Computed values

Calculations on the Pt-In-Al compound PtInAl in F4̄3m, no. 216 with PET-OMAD-S (machine-learned potential) yield a lowest optical phonon at the zone centre (negative if imaginary) of 163.1 cm⁻¹. Calculations on CdZnO2 in R3m (at 2 GPa) with DFT-PBEsol yield a lowest optical phonon at the zone centre (negative if imaginary) of 56.33 cm⁻¹. Calculations on Mg₂AsCl in R3m, no. 160 with PBE+D3(BJ) yield a lowest optical phonon at the zone centre (negative if imaginary) of 61.30 cm⁻¹. With MACE-MPA-0 (machine-learned potential), we obtain for a sheet of SrBrI a lowest optical phonon at the zone centre (negative if imaginary) of 71.82 cm⁻¹. With DFT-PBEsol, we obtain for Bi2O2Se in I4/mmm (+1.5% uniaxial strain along [001]) a lowest optical phonon at the zone centre (negative if imaginary) of 52.24 cm⁻¹. With PET-OMat-S (machine-learned potential), we obtain for HfGeSi in C2/c, no. 15 a lowest optical phonon at the zone centre (negative if imaginary) of 102.4 cm⁻¹. With optB88-vdW, we obtain for WMoS4 in P-6m2 a lowest optical phonon at the zone centre (negative if imaginary) of 27.49 cm⁻¹. Calculations on cubic perovskite GeTiO₃ with MACE-MPA-0 (machine-learned potential) yield a lowest optical phonon at the zone centre (negative if imaginary) of -269.6 cm⁻¹. Calculations on δ-LiAlO₂ with DFT-PBEsol yield a lowest optical phonon at the zone centre (negative if imaginary) of 187.4 cm⁻¹, a mean electronic relative permittivity of 3.213, a long-wavelength refractive index (mean over directions) of 1.793 and a birefringence (extraordinary less ordinary index) of 0.011. Measurements on LiAlO2 (phase not stated) find a refractive index of 1.6223 (at 589 nm, middle principal value). Calculations on wurtzite AlAs in P6₃mc, no. 186 with GFN1-xTB (tight binding) yield a lowest optical phonon at the zone centre (negative if imaginary) of 38.34 cm⁻¹. Calculations on CuSe (copper selenide) in P4₂/mmc, no. 131 with DFT (LDA) yield a lowest optical phonon at the zone centre (negative if imaginary) of 97.04 cm⁻¹. With SevenNet-0 (machine-learned potential), we obtain for Lu₂YN₃ (lutetium yttrium nitride) in Immm, no. 71 a lowest optical phonon at the zone centre (negative if imaginary) of 107.2 cm⁻¹. With WC, we obtain for BaSe₃ (barium selenide) in P4̄2₁m, no. 113 (+2.25% biaxial strain in the (001) plane) a lowest optical phonon at the zone centre (negative if imaginary) of 52.36 cm⁻¹. Calculations on BaPbSn₂O₆ (barium lead tin oxide) in Pm, no. 6 with MACE-MPA-0 (machine-learned potential) yield a lowest optical phonon at the zone centre (negative if imaginary) of -42.55 cm⁻¹. Calculations on chalcopyrite ZnSnAs₂ (at 3 GPa) with revPBE yield a lowest optical phonon at the zone centre (negative if imaginary) of 47.71 cm⁻¹. With DFT-PBE, we obtain for Pb₂SSe in Pmm2, no. 25 a lowest optical phonon at the zone centre (negative if imaginary) of -40.49 cm⁻¹.